First-principles data

Within MACE-MPA-0 (machine-learned potential), tetragonal HfZr3Se8 (I-42m) is found to have an E_f of -1.06 eV/atom.

monoclinic Ta4NbVC4 (C2/m) was studied in PET-OMat-S (machine-learned potential), where its E_f equals -0.59 eV/atom.

Within DFT-PBEsol, MgZn3O4 (Cm) is found to have an E_f of -1.78 eV/atom.

monoclinic InAl3P2Sb2 (Pm) was studied in r2SCAN+D3(BJ) (remark: doubtful: it includes the strain energy of another functional's geometry), where its E_f equals -0.33 eV/atom.